Calculated properties

Formula  Case  Functional  Remark  Shift in the O K-edge absorption threshold with respect to the same atom without the defect [eV]  O K-edge XAS spectral centroid relative to that of the same atom in the absence of the defect [eV]
amorphous indium-zinc oxide (1:3 In:Zn)  O atom (of a hydroxyl; neighbours Zn at 1.99 Å (which has 4 O), Zn at 2.01 Å (4 O), Zn at 2.02 Å (4 O); H at 0.995 Å; 1.0 Å from the defect) at interstitial H (charge +1; as a hydroxyl; nearest metals Zn at 2.5 Å, Zn at 2.5 Å, Zn at 2.5 Å, Zn at 2.6 Å and Zn at 2.7 Å)  r2SCAN with half a core hole  such values missed their lab check; a learned potential made the glass  2.26  1.73
InGaZnO4 in the amorphous state  O atom (neighbours Ga at 1.89 Å (which has 4 O), Zn at 1.95 Å (4 O), In at 2.30 Å (6 O), In at 2.50 Å (5 O); 3.98 Å from the defect) at an O vacancy (charge +2; the missing O was bonded to 3 In and 1 Zn; nearest metals In at 2.1 Å, Zn at 2.2 Å, In at 2.4 Å, In at 2.9 Å and Ga at 3.0 Å)  r2SCAN with half a core hole  such values missed their lab check; a learned potential made the glass  -0.74  -0.52